Calculated properties

According to DFT-PBEsol, Nowotny–Juza ZnLiN (ε_[111] = +0.5%, uniaxial) has a lowest optical phonon at the zone centre (negative if imaginary) of 333.5 cm⁻¹, a mean lattice thermal conductivity at 300 K of 14.98 W/(m K), a lattice thermal conductivity across the c axis at 300 K of 14.95 W/(m K), a lattice thermal conductivity along the c axis at 300 K of 15.03 W/(m K) and a mean lattice thermal conductivity at 300 K with a single isotope of each element of 17.64 W/(m K).
According to DFT-PBEsol, AlTaZrC (P-3m1) has a volume of 15 Å³/atom.
At the hybrid DFT (HSE06) level, BaSrCa2Sn2 (Pmn21) shows a lowest optical phonon at the zone centre (negative if imaginary) of 58.76 cm⁻¹.
According to MACE-MPA-0 (machine-learned potential), Co2C (Pnnm) (+2.4% [100] uniaxial strain, lateral dimensions fixed) has a lowest optical phonon at the zone centre (negative if imaginary) of 76.62 cm⁻¹.
According to hybrid DFT (HSE06), AlInZn3 (P6_3mc) has a theoretical band gap of 0.0 eV.
At the hybrid DFT (HSE06) level, Tl2PBi (I-42d) shows a volume of 33 Å³/atom.
According to hybrid DFT (HSE06), 4H-SiC (P63mc) has a theoretical band gap of 3.2 eV. Experiment gives SiC (P63mc) a band gap of 3.3 eV (4H, approximate).
At the rVV10 level, BiGaO2S (P4mm) shows an elastic constant C13 of 53.83 GPa, an elastic constant C33 of 129.9 GPa, an elastic constant C44 of 26.41 GPa, a Poisson's ratio (Hill average) of 0.318, a longitudinal speed of sound in a polycrystal of 4.673 km/s and a transverse speed of sound in a polycrystal of 2.412 km/s.